[r²SCAN with HSE06 band edges] ordered In0.125Al0.875N in Cm, C interstitial defect (C_i), atomically ordered alloy (remark: a lower state may be missing; the host's gap may be too narrow): trap level Et − Ev (-/2-) = 4.10 eV, trap depth Ec − Et (-/2-) = 0.43 eV
[PBEsol] Ag at the fcc Cu Σ17(410)[001] symmetric tilt grain boundary, 0.79 nm² per solute atom (remark: the same calculation in r2SCAN missed its lab check): E_seg,min (from a bulk Cu substitutional site, negative if bound) = -0.84 eV
[r²SCAN-D4/SMD//B3LYP-D4 with no outer waters] aqueous conversion of [TiO(C2H4NO2)(OH)2(H2O)]⁻ (distorted octahedral, singlet, ligand bound by 1 amine N and 1 carboxyl O) to [Ti(C2H4NO2)(OH)4]⁻ (octahedral, singlet, ligand bound by 1 amine N and 1 carboxyl O), balanced by liquid water; ligand, in any protonation state: glycinate (remark: not checked against measurements): standard Gibbs energy difference (products − reactants) at 25 °C = -4.5 kJ/mol
[r²SCAN+rVV10] a free-standing (010) film of 4 cation layers cut from polar orthorhombic (Pmn21) HfO2, indexed on a 3.4 × 5.1 × 3.8 Å cell, bare (remark: not checked against measurements): fraction of the bulk polar displacement present at the slab centre, along the bulk polar direction = 91 %, modulus of the in-plane polar displacement uIP (cations relative to anions, slab centre) = 0.285 Å, mid-film cation–anion polar displacement (out-of-plane magnitude) = 0.000 Å